Computed values

* disordered RuO2 layer on Ru(0001), with 3.8 OH per nm² (a model of ruthenium's native oxide), dimethylbis(methylcyclopentadienyl)hafnium adsorbed, 1.57 nm² cell: rev-vdW-DF2//r2SCAN+rVV10 (remark: not checked against measurements; its electronic state is in doubt; one patch of a glass that a learned potential made) molecular adsorption energy (negative if bound) -1.08 eV
* bare TiN(100), Mo(CO)6 adsorbed on a full inhibitor layer of butanethiol (bound by BuSH → C4H9S* + ½ H2; 5.6 per nm²), less one molecule per cell,, 1.78 nm² cell, gas at 10 Pa: transition-state theory on rev-vdW-DF2//r2SCAN+rVV10 (remark: not checked against measurements; the reference layer relaxed to a lower form; with estimated vibrations) log10 of the equilibrium fractional coverage by the intact molecule at 250 °C, ignoring reactions -10.3
* bare Rh(111) surface, reaction Ru(EtCp)2 → Ru(EtCp)* + EtCp* (Ru(EtCp)2 = bis(ethylcyclopentadienyl)ruthenium) at a full inhibitor layer of (dimethylamino)trimethylsilane (bound by SiMe3(NMe2) → SiC5H14N* + ½ H2; 2.0 per nm²), less one molecule per cell,, 0.99 nm² cell, gas at 10 Pa: transition-state theory on r2SCAN+rVV10 (remark: not checked against measurements; crowded by its periodic images; from a constrained structure, not a true saddle; r2SCAN+rVV10's magnetism here may be an artefact; with estimated vibrations) log10(A / s⁻¹) for the reaction from the adsorbed state at 250 °C 13.0, log10(k/s⁻¹) from the adsorbed state at 250 °C 1.6
* hydroxylated ($\bar{1}$11) surface of monoclinic ZrO$_2$, with 4.5 bridging OH groups per nm², tetrakis(dimethylamido)zirconium adsorbed on a full inhibitor layer of aniline (bound by aniline + OH* → C6H6N* + H2O; 2.3 per nm²), less one molecule per cell,, 1.33 nm² cell: rev-vdW-DF2//r2SCAN+rVV10 (remark: not checked against measurements) molecular adsorption energy (negative if bound) -1.59 eV